{"compound": "Hf4Ti4BiAsSb2", "space_group": "Amm2", "method": "DFT (PBEsol)", "remark": "doubtful: the cell and its end members may not have kept one structure", "energy of mixing from Hf2Ti2BiSb and Hf2Ti2AsSb in the I4mm structure [meV/atom]": 27.30}